Computed values

| Compound | Symmetry | System | Method | Tensile surface stress averaged over directions [N/m] |
|---|---|---|---|---|
| YCuSb2(0 0 1) | P4/nmm | terminated by half a layer of Sb, with Y beneath | r2SCAN | 0.3 |
| YAl2Si2 | P-3m1 | (10-10) surface, ending in half a plane of Y over AlSi | r2SCAN | 0.9 |